formula, space group, method, bulk modulus [GPa]
Ac1 Al1 N2, P2₁/c, DFT-r2SCAN, 102
LiMg7B16, P6/mmm, DFT-r2SCAN, 148